The band of the bend of NH bonded to Al and Si (the higher in wavenumber of 2 such; one mode per cell) at the reacting site after the step N-H* + SiMe3(NMe2) → N-SiMe3* + HNMe2 on AlN(10-10) slab with a single H adsorbed on every top-layer N and a single NH2 on every top-layer Al (slab model with a cell area of 0.9 nm²) was studied in rev-vdW-DF2 (remark: not checked against measurements; the product may have lower forms), where its infrared band strength per cell for out-of-plane polarisation equals 37 km/mol.

Within optB88-vdW//r2SCAN+rVV10, the reaction Hf(NMe2)4 → Hf(NMe2)3* + NMe2* (Hf(NMe2)4 = tetrakis(dimethylamido)hafnium) at a full inhibitor layer of HCOOH (bound by HCOOH → CHO2* + ½ H2; 7.4 per nm²), less one molecule per cell, on bare W(110) (1.48 nm² cell) (remark: not checked against measurements; the inhibitors move aside, over an unknown barrier) is found to have a transition-state energy relative to the separated reactants of 0.72 eV, an energy barrier with respect to the adsorbed state of 1.77 eV, an increase in TS energy caused by the inhibitor, relative to the uninhibited surface, each at its best site of 3.68 eV and a ΔE_rxn (separated reactants → adsorbed products) of -0.16 eV.

the aqueous cleavage of the Si-N bond of Si(NH2)2-NH in the ring Si(NH2)2NH(SiH2NH)2 (a cluster model of silicon nitride) by acid hydrolysis with H3O⁺ (3 further explicit waters, etchant at 1 mol/L, associative path) was studied in ωB97M-V/SMD//B3LYP-D4 (remark: this method missed its lab check; probably overstates the barrier, as another protonated group would leave first; another path, with a much lower barrier, may be taken instead; ωB97M-V's Si-N barriers are far below those from measured etch rates), where its in vacuo electronic energy contribution to the free energy of activation at 25 °C equals 99.4 kJ/mol, its continuum solvation contribution to the Gibbs energy of activation at 25 °C equals -33.3 kJ/mol, its zero-point energy contribution to the Gibbs free energy of activation at 25 °C equals -3.6 kJ/mol, its thermal enthalpy correction to ΔG‡ (excluding ZPE) at 25 °C equals -4.0 kJ/mol and its −TΔS‡ at 25 °C equals 10.3 kJ/mol.

a free pair of neutral manganese and zirconium atoms (lowest state found, impact parameter b = 0, vs. Ecm) was studied in scalar-relativistic CCSD(T) (remark: not checked against measurements), where its minimum approach distance at an energy of 100 eV equals 0.996 Å, its minimum approach distance at an energy of 300 eV equals 0.797 Å, its minimum approach distance at an energy of 1000 eV equals 0.586 Å and its minimum approach distance at an energy of 3000 eV equals 0.406 Å.

Within r2SCAN, the C54 TiSi2(001) / 7.7 N atoms per nm² / bcc Mo(110) junction (layers listed bottom to top, 4:11 surface-cell match, strain up to 2%, close-packed rows of each crystal rotated 13° from those of the previous one, a < b < c setting) (remark: this method missed its lab check; an idealized interface; the parted faces rebuild; a lower structure may exist) is found to have a work of separation for the easiest cleavage plane of 2.80 J/m².

the Σ3 (112)[1-10] symmetric tilt grain boundary in CsCl-type NiAl with interstitial C (energetically preferred site, 0.80 nm² of boundary area per solute atom) was studied in r2SCAN, where its shortest C–Ni interatomic distance involving the solute equals 1.85 Å, its shortest C–Al interatomic distance involving the solute equals 1.94 Å, its Bader charge of the C solute equals -1.91 e and its Voronoi cell volume of the C solute equals 7.5 Å3.

gaseous Ga(NMe2) (name: (dimethylamido)gallium) was studied in binary-encounter-Bethe (BEB) theory on Hartree-Fock orbitals with an ωB97M-V threshold (remark: not checked against measurements), where its σ_ion (total, electron impact, 50 eV) equals 10.9 Å², its σ_ion (total, electron impact, 70 eV) equals 11.4 Å², its σ_ion (total, electron impact, 100 eV) equals 11.0 Å², its σ_ion (total, electron impact, 200 eV) equals 8.79 Å², its σ_ion (total, electron impact, 500 eV) equals 5.32 Å² and its σ_ion (total, electron impact, 1000 eV) equals 3.31 Å².

Within rev-vdW-DF2 + harmonic transition-state theory, nitrogen diffusion from below toward the Rh(111) surface (from the preferred subsurface site in the top 2.15 Å to the preferred adsorption site, at 1.8 N atoms per nm²) is found to have a log10 of the rate coefficient in 1/s at 200 °C of 12.0, a log10 of the rate coefficient in 1/s at 300 °C of 12.2 and a log10 of the rate coefficient in 1/s at 400 °C of 12.3.

oxygen vacancy in amorphous In–Ga–Zn–O (In:Ga:Zn = 4:2:3) (N = 168 atoms, sample 1) was studied in r2SCAN (remark: a learned potential made the glass; not checked against measurements; the RPA puts such levels lower in energy; corrected for the glass's own relaxation), where its thermodynamic (+2/0) level measured downwards from the conduction band minimum, with the site optimized separately for each charge state equals -0.51 eV.

Within PBEsol on HSE06 geometries, Al on Si's site next to C on Si's site in alpha-quartz SiO2 (space group P3221) (charge 0, spin 1/2, about C1 symmetry, nucleus: O with 2 Si at 1.61 to 1.62 Å, 2.53 Å from the atom with the most spin) is found to have an isotropic ¹⁷O HFCC of -12.1 MHz, a uniaxial hyperfine constant b of the oxygen-17 nucleus (A∥ = a + 2b) of -14.4 MHz, a ¹⁷O quadrupolar coupling constant CQ of -4.38 MHz and a spin-up minus spin-down electron count in the atom's Voronoi cell of 0.084 electrons.

Within r2SCAN, Si-doped t-HfO2 (P42/nmc) with 3.12% cation substitution and 3.12% of O sites vacant, the vacancies left uncompensated (zero external stress, random alloy modelled by one Hf31SiO62 SQS) (remark: the same calculation in r2SCAN+rVV10 missed its lab check; the tetragonal cell has distorted in this method) is found to have an energy relative to the polar o-phase (Pca2_1) of 33.6 meV per formula unit.

Within r2SCAN+rVV10, Mg in place of Ga at the 180° domain wall on (10-10) in wurtzite GaN (the zigzag inversion boundary IDB*, charge -1, one defect per 99 Å² of wall) is found to have a shortest Mg bond length at the most stable site at the domain wall of 2.01 Å, a Bader atomic charge of Mg in the minimum-energy configuration at the domain wall of 1.69 e, a smallest Mg bond length, lower-energy domain of 2.03 Å and a Bader charge of Mg in its preferred domain of 1.69 e.